Computed values

With HSE06 on r2SCAN geometries, we obtain for an O atom (bonded to 1 In, 1 Ga and 1 Zn; 3.53 Å from the defect) at interstitial H (charge -1; as H on metal; nearest metals Ga at 1.5 Å, Ga at 2.8 Å, Zn at 3.0 Å, Ga at 3.1 Å and Zn at 3.7 Å) in amorphous InGaZnO4 of low density (5.24 g/cm³) (remark: such values missed their lab check; a learned potential made the glass; usually not the lowest form at this charge) a ¹⁷O QCC (C_Q) of 5.55 MHz.